First-principles data

## Ga3AlPAs3 (space group Pmm2)
DFT (LDA) results
atomic volume: 22 Å3/atom

## GaAl7C2O8 (space group Cm)
DFT (r2SCAN) results
remark: doubtful
hole eff. mass (directional harmonic avg.): 5.899 m0

## In3PdIrTi3 (space group P-6)
PET-MAD-S 1.6 (machine-learned potential) results
wavenumber of the lowest-lying optical phonon at the Brillouin zone centre (negative if imaginary): 77.94 cm-1

## GaZn2Ti3 (space group P4/mmm)
DFT (PBEsol) results
electron-phonon resistivity at 300 K: 24 μΩ cm